Calculated properties

Task: estimate the rMS-RPBEl result for S-site N in Li2K2SSe (space group P4mm) (1 in 4).
Answer: net spin moment of the cell 0.999 μB and largest spin moment on one atom 0.536 μB